Task: estimate the r2SCAN result for CoSe$_2$Zr$_6$ (P$\bar{6}$2m).
Answer: volume 19.4 Å³/atom